{"formula": "CsCl-type CoTi(110) surface", "case": "8.4 Å thin film", "xc": "DFT-PBE", "calculated band gap [eV]": 0.00, "measured": "bulk CoTi (Pm-3m): band gap = 0 eV (a metal, no gap)"}
{"formula": "Si4H", "case": "sheet", "xc": "SCAN", "calculated minimum direct band gap [eV]": 2.046}